Simulation summary

Compound & Symmetry & Case & Theory & Remark & Local magnetic moment of the N defect atom along the cell's [μB] \\
\hline
Al$_3$Ru$_2$ & #139 & off-center N on the Al site, the 2a Al site & PBEsol & it's magnetic in only some functionals & 0.00 \\